## gaseous SbEt2
PBE0-D3(BJ) results
Sb-C internuclear separation (center-ligand): 2.174 Å
q_IAO of the central Sb: 0.42 e
QTAIM charge on the central Sb: 0.66 e

## (111) face of germanium capped with bromine atoms, reaction H2(g) + Br* → H* + HBr(g) (exchange with a surface group; the two bonds swap partners) at a surface Ge atom, slab model with a 1.25 nm² lateral cell
HSE06-D3(BJ)//r2SCAN+rVV10 with a ωB97M-V cluster correction results
remark: not checked against measurements
E_rxn (separated products vs. separated reactants): 0.69 eV
E(adsorbed products) − E(separated reactants), before desorption: 0.42 eV
desorption energy of the gaseous product: 0.27 eV

## amorphous Al2O3 with 7.2×10¹⁴ OH/cm², reaction CoCp(CO)2 → Co(CO)2* + C5H5* (CoCp(CO)2 = dicarbonyl(cyclopentadienyl)cobalt), 1.11 nm² periodic slab, gas held at 10 Pa
transition-state theory on HSE06-D3(BJ)//r2SCAN+rVV10 results
remark: r2SCAN+rVV10 missed its lab check on sticking probabilities; a higher saddle may lie on the way; includes a surface proton's move; one patch of a glass that a learned potential made; other bonds change too; the saddle covers only part of the step; the slab has a lower form; with estimated vibrations
lg(k/s⁻¹) for the reaction starting from the adsorbed state, 250 °C: -6.5

## asymmetric 104° (2 -3 5)/(-1 0 -1) GB in MnP-type NiSi with interstitial C, 147 sites prescreened with a machine-learned potential, this one at rank 104 from the most stable, 0.79 solute atoms per square nanometre
RPBE results
remark: not checked against measurements; may depend on the cell's size
segregation energy relative to the most stable site in bulk NiSi (negative if bound): 0.04 eV

## SiMe3Cl adsorbed on Mo(110), with half a layer of O in threefold hollows (2×1), coverage 0.89 per nm², reacted: split into SiC3H9 (on O) and Cl (on Mo), 1 Si-Cl bond opened
vdW-DF2 results
remark: not checked against measurements; other products may be lower
energy change on reactive adsorption of the gas-phase molecule (negative if exothermic): -1.46 eV

## an extra H atom in amorphous Ti60Ni40, mean over cells, without zero-point energy
RPBE on rescaled r2SCAN geometries results
remark: the same calculation in r2SCAN missed its lab check on diffusion barriers; a learned potential made the glass
E_sol (most stable site, per atom, vs. H2 gas): -0.59 eV

## hydroxylated m-ZrO2(-111) with 4.5 bridging OH/nm², reaction O-H* + MoO2Cl2 → O-MoO2Cl* + HCl at a full inhibitor layer of ethanol (bound by EtOH + OH* → C2H5O* + H2O; 4.5 per nm²), less one molecule per cell,, 1.33 nm² of surface per supercell
ωB97M-V//r2SCAN+rVV10 results
remark: not checked against measurements; a higher saddle may lie on the way; an unconfirmed saddle
ΔETS (vs. separated reactants): -2.00 eV
transition-state energy relative to the adsorbed state: 0.36 eV
change in transition-state energy due to the inhibitor (inhibited − uninhibited, most favorable site on each): 0.15 eV

## the reaction Ru(chd)(CO)2* → Ru(chd)(CO)* + CO* on Ru(0001), chd: 1,3-cyclohexadiene
harmonic transition-state theory on r2SCAN+rVV10//rev-vdW-DF2 results
remark: the same calculation in rev-vdW-DF2 missed its lab check on barriers
base-10 logarithm of the forward reaction rate constant in s⁻¹ at 200 °C: 9.0
base-10 logarithm of the forward reaction rate constant in s⁻¹ at 300 °C: 9.8
base-10 logarithm of the forward reaction rate constant in s⁻¹ at 400 °C: 10.3
log10(k_rev/s⁻¹) at 300 °C, per site at unit coverages: 6.7